Computed values

Task: estimate the r²SCAN result for Bi6Cr2O15 (space group Ccc2).
Answer: distance to the next valence band 0.00 eV

Q: What does r²SCAN give for Tl2Cd3F8 (space group C2/m)?
A: The distance to the next valence band is 0.11 eV.

Q: What does r²SCAN give for Pb2CuPaS5 (space group Cmc2_1)?
A: The distance to the next valence band is 0.16 eV.

Q: What does r²SCAN+rVV10 give for CsKSnI4 (space group I4mm)?
A: The distance to the next valence band is 1.53 eV.

Task: estimate the r²SCAN result for B4 magnesium sulphide.
Answer: distance to the next valence band 0.03 eV

Task: estimate the r²SCAN result for zinc tantalate (space group Imm2).
Answer: distance to the next valence band 0.23 eV

Task: estimate the r²SCAN result for RbSc3F10 (space group Pmma).
Answer: distance to the next valence band 0.00 eV

Task: estimate the r²SCAN+rVV10 result for C16H10I2O2 (space group C2/c).
Answer: distance to the next valence band 0.00 eV

Task: estimate the r²SCAN+rVV10 result for MgZnTe2 (space group P3m1).
Answer: distance to the next valence band 0.00 eV

Task: estimate the r²SCAN+rVV10 result for KBiP2Se6 (space group P21).
Answer: distance to the next valence band 0.04 eV

Q: What does r²SCAN give for Sr2ZnMoO6 (space group C2/m)?
A: The distance to the next valence band is 0.01 eV.

Q: What does r²SCAN give for Na3Ga(SO4)3 (space group R-3)?
A: The distance to the next valence band is 0.00 eV.